Computed values

Within r2SCAN, Ba3YbRuIrO9 (P6_3mc, No. 186) is found to have a Ru–O nearest-neighbor distance of 1.92 Å, an Ir–O nearest-neighbor distance of 1.97 Å, an Yb–O nearest-neighbor distance of 2.15 Å and a Ba–O nearest-neighbor distance of 2.89 Å.
Within r²SCAN+rVV10, FeAlSb6 (C2/m, No. 12) is found to have a Fe–Sb nearest-neighbor distance of 2.53 Å and an Al–Sb nearest-neighbor distance of 2.74 Å.
Within r²SCAN+rVV10, ZnInGaTe2Se2 (P1, No. 1) is found to have a Ga–Se nearest-neighbor distance of 2.43 Å, a Zn–Se nearest-neighbor distance of 2.46 Å, an In–Se nearest-neighbor distance of 2.61 Å and a Ga–Te nearest-neighbor distance of 2.62 Å.
Within r2SCAN, La2CuAg3 (Pmm2, No. 25) is found to have a Cu–Ag nearest-neighbor distance of 2.63 Å, a shortest Ag–Ag bond length of 2.75 Å, a La–Ag nearest-neighbor distance of 3.18 Å and a La–Cu nearest-neighbor distance of 3.20 Å.
Within r2SCAN, YSc2Cu (Pnma) is found to have a Sc–Cu nearest-neighbor distance of 2.65 Å and an Y–Cu nearest-neighbor distance of 2.82 Å.
Ba3TaN3Cl2 (P6_3cm, No. 185) was studied in r2SCAN, where its Ta–N nearest-neighbor distance equals 1.91 Å, its Ba–N nearest-neighbor distance equals 2.65 Å, its shortest Cl–Cl bond length equals 3.20 Å and its Ba–Cl nearest-neighbor distance equals 3.21 Å.
CaRuB4 (Cmmm, No. 65) was studied in r2SCAN, where its shortest B–B bond length equals 1.71 Å, its Ru–B nearest-neighbor distance equals 2.29 Å and its Ca–B nearest-neighbor distance equals 2.64 Å.
La2Ni3ZnSn4 (P-4m2) was studied in r2SCAN, where its Ni–Sn nearest-neighbor distance equals 2.53 Å, its Zn–Sn nearest-neighbor distance equals 2.65 Å and its La–Sn nearest-neighbor distance equals 3.36 Å.
Cu3Si2 (R-3m, No. 166) was studied in r2SCAN, where its Cu–Si nearest-neighbor distance equals 2.46 Å.
Within r2SCAN, Nb2O5 (P-1, No. 2) is found to have a Nb–O nearest-neighbor distance of 1.78 Å.
ScSbTe (I4/mmm, No. 139) was studied in r²SCAN+rVV10, where its shortest Sb–Sb bond length equals 2.92 Å and its Sc–Te nearest-neighbor distance equals 3.04 Å.
Within r2SCAN, Mg3RhAu (Cmcm, No. 63) is found to have a Mg–Rh nearest-neighbor distance of 2.68 Å and a Mg–Au nearest-neighbor distance of 2.71 Å.
Na2CaUSe4 (P2/m, No. 10) was studied in r²SCAN+rVV10, where its U–Se nearest-neighbor distance equals 2.79 Å, its Ca–Se nearest-neighbor distance equals 2.92 Å and its Na–Se nearest-neighbor distance equals 2.96 Å.
Within r²SCAN+rVV10, BaPbMgBr6 (P-31c, No. 163) is found to have a Mg–Br nearest-neighbor distance of 2.68 Å, a Pb–Br nearest-neighbor distance of 3.01 Å and a Ba–Br nearest-neighbor distance of 3.21 Å.
Ca3Pd2Ag2 (Cmmm, No. 65) was studied in r2SCAN, where its shortest Pd–Pd bond length equals 2.73 Å, its Pd–Ag nearest-neighbor distance equals 2.75 Å, its Ca–Pd nearest-neighbor distance equals 2.89 Å and its Ca–Ag nearest-neighbor distance equals 3.19 Å.
Within r2SCAN, Ca2MgSn (Fm-3m, No. 225) is found to have a Ca–Mg nearest-neighbor distance of 3.33 Å and a Ca–Sn nearest-neighbor distance of 3.33 Å.
Within r2SCAN, Cu2Zn6Al (C2/m) is found to have a Cu–Al nearest-neighbor distance of 2.57 Å, a Cu–Zn nearest-neighbor distance of 2.61 Å and a shortest Zn–Zn bond length of 2.61 Å.
Within r²SCAN+rVV10, PuF5 (I4/m, No. 87) is found to have a Pu–F nearest-neighbor distance of 2.00 Å.
Within r2SCAN, NH4KI2 (I4_1/amd, No. 141) is found to have a N–H nearest-neighbor distance of 1.02 Å, a H–I nearest-neighbor distance of 2.80 Å and a K–I nearest-neighbor distance of 3.58 Å.
Ba2In2SnBi4 (C2/m, No. 12) was studied in r²SCAN+rVV10, where its In–Bi nearest-neighbor distance equals 2.97 Å, its Sn–Bi nearest-neighbor distance equals 3.32 Å and its Ba–Bi nearest-neighbor distance equals 3.54 Å.
YNi2Zn4 (P4_2/mnm, No. 136) was studied in r2SCAN, where its Ni–Zn nearest-neighbor distance equals 2.45 Å and its Y–Ni nearest-neighbor distance equals 2.82 Å.
Within r²SCAN+U, Li3Ni(PO4)2 (C2/m, No. 12) is found to have a P–O nearest-neighbor distance of 1.51 Å, a Li–O nearest-neighbor distance of 1.90 Å and a Ni–O nearest-neighbor distance of 1.96 Å.
Within r2SCAN, Ba6Ni2In (Immm, No. 71) is found to have a shortest Ni–Ni bond length of 2.28 Å, a Ba–Ni nearest-neighbor distance of 3.14 Å and a Ba–In nearest-neighbor distance of 3.46 Å.
VW4Al (C2/m) was studied in r2SCAN, where its shortest W–W bond length equals 2.64 Å, its V–W nearest-neighbor distance equals 2.67 Å and its V–Al nearest-neighbor distance equals 2.72 Å.
Nb14WFe (Cmmm) was studied in r2SCAN, where its Nb–Fe nearest-neighbor distance equals 2.75 Å, its Nb–W nearest-neighbor distance equals 2.75 Å and its shortest Nb–Nb bond length equals 2.83 Å.
Within r2SCAN, MgZnGa5 (P4/mmm, No. 123) is found to have a Zn–Ga nearest-neighbor distance of 2.63 Å and a Mg–Ga nearest-neighbor distance of 2.88 Å.
Within r2SCAN, CrPt6Al (P4/mmm, No. 123) is found to have a Pt–Al nearest-neighbor distance of 2.74 Å, a shortest Pt–Pt bond length of 2.74 Å and a Cr–Pt nearest-neighbor distance of 2.76 Å.
AuSb2 (Cmcm, No. 63) was studied in r²SCAN+rVV10, where its Au–Sb nearest-neighbor distance equals 2.74 Å.
Within r2SCAN, SrLaN4 (C2, No. 5) is found to have a shortest N–N bond length of 1.26 Å, a La–N nearest-neighbor distance of 2.40 Å and a Sr–N nearest-neighbor distance of 2.46 Å.
Within r2SCAN, Ag4Se (I4/m, No. 87) is found to have a shortest Ag–Ag bond length of 2.88 Å and an Ag–Se nearest-neighbor distance of 2.96 Å.
Within r2SCAN, Ti2PdAs2 (P63/mmc) is found to have a Pd–As nearest-neighbor distance of 2.32 Å and a Ti–As nearest-neighbor distance of 2.64 Å.
Within r2SCAN, Sr2PtCu3Ga4 (P-4m2, No. 115) is found to have a Cu–Ga nearest-neighbor distance of 2.51 Å, a Pt–Ga nearest-neighbor distance of 2.51 Å and a Sr–Cu nearest-neighbor distance of 3.26 Å.